First-principles data

With HSE06 on r2SCAN geometries, we obtain for an In atom (neighbours O at 2.04, 2.12, 2.12, 2.14 and 2.29 Å; nearest metal Zn at 2.97 Å; 4.86 Å from the defect) at an O vacancy (charge +1; the missing O was bonded to 3 In and 1 Ga; nearest metals In at 2.1 Å, In at 2.3 Å, Ga at 2.3 Å, In at 2.5 Å and Ga at 3.4 Å) in InGaZnO4 with an amorphous structure (remark: a learned potential made the glass; it may ionize in a larger cell; this form is never the stable one in HSE06) a net s spin on the atom (in its PAW sphere) of 0.008 electrons, a net p spin on the atom (in its PAW sphere) of 0.001 electrons and a net d spin on the atom (in its PAW sphere) of 0.000 electrons. Calculations on MoBr* → Mo* + Br* on Si-terminated Mo5Si3(110) with rev-vdW-DF2 (remark: this method puts whole depositions too far uphill) yield a reaction energy (each species adsorbed separately) of 0.52 eV. Calculations on the reaction Mo(MeCp)(CO)2(NO) → Mo(MeCp)(CO)2* + NO* (Mo(MeCp)(CO)2(NO) = dicarbonyl(methylcyclopentadienyl)(nitrosyl)molybdenum) on Co(0001) (clean surface) (0.84 nm² periodic slab model) with optB88-vdW//r2SCAN+rVV10 (remark: r2SCAN+rVV10 missed its lab check on barriers; a higher saddle may lie on the way; other bonds change too) yield an activation barrier (from the adsorbed state) of 0.31 eV and a transition-state energy (relative to the separated reactants) of -2.65 eV. With LAK on r2SCAN geometries, we obtain for a Zn atom (bonded to 4 O; 3.39 Å from the defect) at an O vacancy holding two H (charge +2; as one H on metal and a hydroxyl; the missing O was bonded to 3 Ga; nearest metals Ga at 1.6 Å, Ga at 2.0 Å, Ga at 2.7 Å, Ga at 3.4 Å and Ga at 3.4 Å) in amorphous Ga-Zn-O with Ga:Zn = 2:1 (remark: such values missed their lab check; a learned potential made the glass; includes a lasting rearrangement of the glass) a quadrupole coupling C_Q of ⁶⁷Zn of -16.0 MHz.